Computed values

| Compound | Symmetry | Case | Method | Strain-induced change in total energy [meV/atom] | ⟨σ∥⟩ (tension positive) [GPa] |
|---|---|---|---|---|---|
| Sb₄S₃Te₃ | C2/m, #12 | -1% biaxial strain in the (001) plane | PBE+D3(BJ) | 1.199 | -0.677 |
| Al₂Ga₂P₃As | Pm, #6 | +3.6% biaxial strain in the (100) plane, other dimensions held | PET-OMAD-S (machine-learned potential) | 29.77 | 5.870 |